Simulation summary

| Formula | Space group | System | Method | Remark | Result |
|---|---|---|---|---|---|
| SrAgCuSiSe4 | I-4 | (211) surface | r2SCAN+rVV10 | - | γ_surf 0.55 J m-2 |
| LaIrO4 | P21/c | - | r2SCAN meta-GGA | - | mean atomic volume 13.3 Å³/atom |
| ScNi3Cu2 | Cmmm | (201) surface, no spin | r2SCAN meta-GGA | - | work function φ 4.43 eV |
| NbHfLaO6 | Pna21 | neutral vacant O site, μ_O at the O-rich limit | HSE06 hybrid DFT | - | formation energy 6.19 eV |
| TaNb | P4/nmm | (102) surface | r2SCAN meta-GGA | - | γ_surf 2.39 J m-2 |
| Nb2AlLiSe4Cl3 | R3 | anion: Cl | optB86b-vdW | - | ΔE_hydrolysis (to HCl) -1.59 eV per H₂O |
| Ti10O19 | P-1 | (012)-oriented surface | r2SCAN meta-GGA | - | γ_surf 1.06 J m-2 |
| Al3CuNi3Si | R3 | - | r2SCAN meta-GGA | - | shear modulus μ 69 GPa; Young's modulus 182 GPa |
| ZnCo4Zr7As8 | P3m1 | (0001)-oriented surface, spin-restricted | r2SCAN meta-GGA | - | γ_surf 0.45 J m-2 |
| Mg4Ba4Li3K5H24 | R3m | - | DD-RSH-CAM with spin-orbit coupling | - | calculated smallest vertical gap relative to the band gap Eg, both from DD-RSH-CAM 0.00 eV |
| RuMgSrLiSi | P4/nmm | - | a learned potential, on a structure that the potential relaxed and DFT didn't | - | V_MLIP (MLIP-relaxed geometry, not DFT-relaxed) 21.79 Å³/atom; E_f (MLIP energy and geometry, not DFT-relaxed) -0.328 eV atom⁻¹; machine-learned force field energy above the hull of competing phases (MLFF-optimised geometry, not optimised by DFT) 33 meV per atom |
| Bi2Pd2Ba | P21/m | slab: large | r2SCAN meta-GGA | −1.25 eV on another face | r2SCAN-calculated adsorption energy E_ads for CO -1.05 eV |
| Sn2CoPr | P21/m | - | r2SCAN meta-GGA | 4f moments left out | largest atomic magnetic moment 1.23 μB; magnetization 0.00 T; absolute value of the spin polarization at EF 0.00 %; lowest energy among non-FM spin configurations, referenced to FM -76 meV per magnetic atom |
| AlNiMn2 | F-43m | - | r2SCAN meta-GGA | - | bulk elastic modulus 112 GPa |
| Lu5Ag2Sb | I4/mcm | (310) surface | r2SCAN+rVV10 | - | work function φ 3.47 eV |
| Zn5O4F2 | Cm | - | r2SCAN meta-GGA | - | theoretical density 4.92 g/cm3; decomposition energy (negative if stable) 122 meV per atom; atomisation energy per atom 3.64 eV atom⁻¹ |